Calculated properties

Within transition-state theory on rev-vdW-DF2//r2SCAN+rVV10 (no better than guessing on published processes), the initial uptake of MoO2Cl2 after the inhibitor (dimethylamino)trimethylsilane (100 Pa; a layer with a one-molecule gap in each cell wherever it stays) on bare Mo(110) surface relative to amorphous InGaZnO₄ with 6.9 OH nm⁻² (at 10 Pa precursor) (remark: this method missed its lab check on sticking probabilities; first steps on ideal surfaces, not a film's selectivity; one patch of a glass that a learned potential made; the limits are for a further step that takes 1 s or no time; the slab has a lower form; this approach missed its lab check on selectivity; uptake on InGaZnO4 is rough; uptake on Mo(110) may be too high) is found to have a lower limit of log10 of the uptake-rate ratio Mo(110)/InGaZnO₄ at 250 °C of 0.0 and a log10(uptake rate on Mo(110) / uptake rate on InGaZnO₄) at 250 °C, upper limit of 4.2.